* intermetallic Ni₅Zn₄Ga (space group P4/m, #83): DFT-PBE average DOS within approximately ±0.2 eV of the Fermi level 0.529 states/eV per atom
* BaPb7Zn4S12 (space group Pm): DFT-PBE ρ_calc 6.163 g/cm³, average distance from each atom to its closest neighbor 2.541 angstrom, unit-cell parameter a 8.568 angstrom, lattice parameter b 4.093 angstrom, c 17.16 angstrom, β (conventional cell) 90.21 deg
* 3C-SiC, sheared by +2.4% between the [001] and [110] axes: GFN1-xTB (tight binding) (remark: doubtful) CBM effective mass 0.43 m_e; vs experimental value: unstrained SiC (zincblende, F-43m): electron mass 0.31 m_e
* gallium aluminum oxide (GaAl₃O₆) (space group R3, #146): PET-OMat-S+D3(BJ) (machine-learned potential) atomic volume 9 Å³ per atom
* VPF (space group Cmmm, #65), using the NbPF cell parameters: DFT-PBEsol average DOS within approximately ±0.2 eV of the Fermi level 0.585 states/eV per atom, spin polarisation near the Fermi level 38.89 %, largest local magnetic moment (spin contribution) 2.034 μ_B
* SbTaSe₄ (space group P-6m2, #187), (0001)-plane biaxial strain: -3%: MS2 average DOS within approximately ±0.2 eV of the Fermi level 0.619 states/eV per atom
* zirconium molybdenum nitride (Zr₃MoN₄) (space group Cmmm, #65): PET-OMat-S (machine-learned potential) atomic volume 12 Å³ per atom
* Co2GeSi (space group P21): DFT-PBE atomic volume 12 Å³ per atom
* lithium manganese nickel fluoride (LiMnNiF₆) (space group C2/c, #15): DFT-r2SCAN largest local magnetic moment (spin contribution) 3.820 μ_B
* lead lanthanum tin oxide (PbLa₂SnO₆) (space group R3, #146): DFT-PBE minimum optical phonon frequency ω_min at the Γ point (imaginary modes negative) 85.86 1/cm
* scandium oxide (Sc₂O₃) (space group R-3, #148), at a pressure of 4 GPa: r²SCANh (remark: doubtful: it includes the strain energy of another functional's geometry) relative enthalpy ΔH vs. the R-3c polymorph 77.88 meV/atom
* SiGe (space group Cm, #8), (010)-plane biaxial strain: +1.6%: DFT-r2SCAN strain-induced change in total energy 6.644 meV/atom, mean in-plane stress (negative in compression) 3.064 GPa
* iridium molybdenum oxide (IrMoO₅) (space group Amm2, #38): DFT-PBE distance from O to its farthest first-shell neighbor 2.080 angstrom
* Fe₂Co₂BC (space group Pm, #6), under uniaxial strain of +3% in the [100] direction: DFT-PBEsol total magnetic moment per atom 0.7 μB/atom
* lanthanum ruthenium phosphide (LaRu₄P₁₂) (space group Im-3, #204), (001)-plane biaxial strain: -0.5%: DFT-PBEsol strain-induced change in total energy 0.898 meV/atom, mean in-plane stress (negative in compression) -1.766 GPa
* indium gallium aluminum antimonide (InGa₄Al₃Sb₈) (space group R3m, #160), at a pressure of 4 GPa: DFT-r2SCAN atomic volume 28 Å³ per atom
* mercury zinc selenide (HgZnSe₂) (space group P3m1, #156), under uniaxial strain of -1% in the [0001] direction: DFT (LDA) calculated VBM–CBM gap 0.0 eV
* MgZnGe₂O₆ (space group R3, #146), under uniaxial strain of -1.2% in the [11-20] direction: DFT-PBEsol c 13.87 angstrom, ρ_calc 5.597 g/cm³, average distance from each atom to its closest neighbor 1.896 angstrom, shortest Zn nearest-neighbour distance 1.981 angstrom, distance from Zn to its farthest first-shell neighbor 1.991 angstrom, mean ε_trans 0.372 %
* rock-salt NaF, (111)-plane biaxial strain: -2%: GW (G0W0@PBE) calculated VBM–CBM gap 10.6 eV; vs experimental value: unstrained NaF (NaCl structure, Fm-3m): band gap 11.6 eV
* tungsten oxide (WO₃) (space group P-42₁m, #113), under uniaxial strain of +1% in the [110] direction: DFT-r2SCAN unit-cell parameter a 7.593 angstrom, c 3.879 angstrom, ρ_calc 6.885 g/cm³, average distance from each atom to its closest neighbor 1.784 angstrom, shortest W nearest-neighbour distance 1.766 angstrom, distance from W to its farthest first-shell neighbor 2.126 angstrom; vs experimental value: unstrained WO3 (P21/c): density 7.27 g/cm³
* lead hafnium ruthenium oxide (Pb₂HfRuO₆) (space group Fm-3m, #225): DFT-PBE average DOS within approximately ±0.2 eV of the Fermi level 0.292 states/eV per atom, spin polarisation near the Fermi level -94.13 %, largest local magnetic moment (spin contribution) 1.392 μ_B
* intermetallic YGa₅ (space group P6/mmm, #191): MACE-MPA-0 (machine-learned potential) C11 65.10 GPa, C12 57.38 GPa, C13 39.09 GPa, C33 62.16 GPa, C44 -5.45 GPa
* chromium tungsten molybdenum nitride (Cr₂WMoN₄) (space group P3m1, #156), P3m1-ordered, unlike-pair fraction 14%: DFT-PBEsol average DOS within approximately ±0.4 eV of the Fermi level 0.601 states/eV per atom
* lead selenide (PbSe), 2D sheet, ε_biax = +2.4% in plane: DFT-PBEsol CBM effective mass 0.12 m_e